low-density amorphous InGaZnO4 (5.24 g/cm³), Ga atom (bonded to 4 O at 1.82 to 1.86 Å), defect-free quenched configuration #3
functional: HSE06 on r²SCAN geometries
remark: such values missed their lab check; a learned potential made the glass
⁷¹Ga quadrupole coupling constant (C_Q): -16.1 MHz

glassy Ga2O3, Ga atom (with a share of the trapped electrons; neighbours O at 1.91, 1.93 and 2.07 Å; nearest metal Ga at 2.58 Å; 1.48 Å from the defect) at an O vacancy (charge 0; the missing O was bonded to 3 Ga; nearest metals Ga at 1.5 Å, Ga at 1.7 Å, Ga at 2.2 Å, Ga at 3.3 Å and Ga at 3.5 Å)
functional: DFT (r2SCAN)
remark: such values missed their lab check; a learned potential made the glass
⁷¹Ga quadrupole coupling constant (C_Q): -29.2 MHz
EFG tensor asymmetry: 0.77

amorphous InGaO_x (In/Ga = 1/2), Ga atom (neighbours O at 1.88, 1.94, 1.94, 1.97 and 1.98 Å; nearest metal In at 3.01 Å; 3.2 Å from the defect) at interstitial H (charge +1; as a hydroxyl; nearest metals Ga at 2.3 Å, In at 2.5 Å, Ga at 2.7 Å, Ga at 2.8 Å and In at 3.1 Å)
functional: LAK on r²SCAN geometries
remark: such values missed their lab check; a learned potential made the glass
⁷¹Ga quadrupole coupling constant (C_Q): 22.6 MHz
EFG tensor asymmetry: 0.70

a-In–Ga–Zn–O with cation ratio In:Ga:Zn = 3:1:2, Ga atom (bonded to 4 O; to 5 O without the defect; 2.15 Å from the defect) at an O vacancy (charge +2; the missing O was bonded to 1 In, 2 Ga and 1 Zn; nearest metals Zn at 2.0 Å, In at 2.1 Å, Ga at 2.2 Å, Ga at 2.3 Å and In at 3.7 Å)
functional: HSE06 on r²SCAN geometries
remark: such values missed their lab check; a learned potential made the glass; includes a lasting rearrangement of the glass
⁷¹Ga quadrupole coupling constant (C_Q): -13.3 MHz

amorphous In-Ga oxide (In:Ga = 1:1), Ga atom (neighbours O at 1.84, 1.84 and 1.89 Å; H at 1.66 Å; nearest metal Ga at 3.12 Å; 1.66 Å from the defect) at an O vacancy holding one H (charge -1; as H on metal; the missing O was bonded to 1 In and 2 Ga; nearest metals Ga at 1.9 Å, Ga at 2.1 Å, In at 2.2 Å, In at 3.5 Å and Ga at 3.7 Å)
functional: DFT (r2SCAN)
remark: such values missed their lab check; a learned potential made the glass; metals trap two of the electrons, and in HSE06 such forms are almost never as stable as charge +1
⁷¹Ga quadrupole coupling constant (C_Q): -13.7 MHz
EFG tensor asymmetry: 0.51

a-In–Ga–Zn–O with cation ratio In:Ga:Zn = 2:2:1, Ga atom (bonded to 5 O; 3.93 Å from the defect) at interstitial H (charge -1; as H on metal; nearest metals Zn at 1.6 Å, In at 1.9 Å, In at 3.0 Å, Zn at 3.3 Å and Zn at 3.3 Å)
functional: LAK on r²SCAN geometries
remark: such values missed their lab check; a learned potential made the glass; usually not the lowest form at this charge; includes a lasting rearrangement of the glass
⁷¹Ga quadrupole coupling constant (C_Q): -5.1 MHz